Calculated properties

rhombohedral Zr₇Cs₃BCl₂₀ [#167], (011̄2)-oriented surface, 2 Cl termination above Zr, from the bulk band edges by r²SCAN+rVV10 -> electron affinity (EA) 3.53 eV
orthorhombic C₂H₂AgClN₂S₂ [#19], (001)-oriented surface, S termination above Ag, from the bulk band edges by r²SCAN+rVV10 -> electron affinity (EA) 3.40 eV
orthorhombic MgCa₃Te₄ [#65], (010)-oriented surface, CaMgTe₂ termination above Ca₂Te₂, from the bulk band edges by HSE06 -> electron affinity (EA) 2.98 eV
tetragonal BeHg₃S₄ [#121], (102)-oriented surface, S termination above Hg₃BeS₂, from the bulk band edges by HSE06 -> electron affinity (EA) 4.94 eV
rhombohedral Mg₃N₂ [#167], (011̄2)-oriented surface, Mg termination above N, from the bulk band edges by HSE06 -> electron affinity (EA) 2.41 eV
monoclinic ZnBa₂AsN [#11], (001)-oriented surface, Ba termination above As, from the bulk band edges by HSE06 -> electron affinity (EA) 1.30 eV
hexagonal ScF₃ [#191], (213̄0)-oriented surface, a half layer of ScF termination above F, from the bulk band edges by r²SCAN -> electron affinity (EA) 3.59 eV
monoclinic Nb₃LaO₉ [#11], (101̄)-oriented surface, La termination above 2 O, from the bulk band edges by HSE06 -> electron affinity (EA) 2.77 eV
orthorhombic Sn₂CaO₄ [#74], (001)-oriented surface, Sn termination above 2 O, from the bulk band edges by HSE06 -> electron affinity (EA) 1.50 eV
orthorhombic Ca₃AsN, (121)-oriented surface, 4 Ca termination above Ca, from the bulk band edges by HSE06 -> electron affinity (EA) 0.35 eV
CrMoF6 [R-3], (11-20) surface, ending in F over F and F, from the bulk band edges by HSE06 -> electron affinity (EA) 3.87 eV
zinc-blende ZnO, (100)-oriented surface, a half layer of Zn termination above O, from the bulk band edges by r²SCAN -> electron affinity (EA) 4.24 eV [experimental value: ZnO (P63mc): electron affinity 4.35 eV (approximate)]
orthorhombic-I ZrO₂, (001)-oriented surface, O termination above Zr, from the bulk band edges by r²SCAN -> electron affinity (EA) 3.56 eV [experimental value: ZrO2 (phase not stated): electron affinity 2.5 eV]
fluorite-type CoF₂, (331)-oriented surface, F termination above Co, from the bulk band edges by HSE06 -> electron affinity (EA) 2.02 eV
rhombohedral Al₈Sr₁₄Ge₃ [#148], (101̄1)-oriented surface, a half layer of Sr termination above Sr, from the bulk band edges by r²SCAN -> electron affinity (EA) 2.68 eV
tetragonal WNiSr₂O₆, (101)-oriented surface, a half layer of Ni termination above O, from the bulk band edges by HSE06 -> electron affinity (EA) 1.24 eV
triclinic V₆Fe₄Ca₃O₂₄ [#2], (010)-oriented surface, O termination above FeO₂, from the bulk band edges by HSE06 -> electron affinity (EA) 4.27 eV
CsUVO6 [P21/c], (021) surface, ending in half a plane of O over Cs, from the bulk band edges by HSE06 -> electron affinity (EA) 3.26 eV
vacancy-ordered double perovskite SnCs₂Cl₆, (110)-oriented surface, 2 Cl termination above Cs₂SnCl₂, from the bulk band edges by r²SCAN+rVV10 -> electron affinity (EA) 4.59 eV
Rb2Ag(SCN)3 [P21/c], (110) surface, ending in half a plane of Ag over Ag, from the bulk band edges by r²SCAN -> electron affinity (EA) 2.01 eV
orthorhombic MnBaF₄ [#36], (100)-oriented surface, MnBaF4 termination above MnBaF4, from the bulk band edges by r²SCAN+U -> electron affinity (EA) 0.64 eV
Cu2FeSnSe4 [I-42m], (110) surface, ending in FeSnSe2 over Se, from the bulk band edges by r²SCAN -> electron affinity (EA) 5.08 eV
monoclinic YLiKF₅ [#14], (111̄)-oriented surface, 2 F termination above K, from the bulk band edges by r²SCAN -> electron affinity (EA) -0.26 eV
orthorhombic AgCaF₃ [#62], (010)-oriented surface, AgF termination above F, from the bulk band edges by r²SCAN -> electron affinity (EA) 3.76 eV